DFT results

Within r²SCAN+rVV10, the band of the antisymmetric deformation of CH3 bonded to Si (4 modes per cell) at the reacting site after the step O-H* + SiMe3(NEt2) → O-SiMe2(NEt2)* + CH4 on OH-terminated α-cristobalite SiO2(101) with 4.9 single Si-OH groups per nm² (1.6 nm² per periodic cell) (remark: not checked against measurements; the product may have lower forms) is found to have an infrared intensity (per cell, field normal to the surface) of 6.8 km/mol.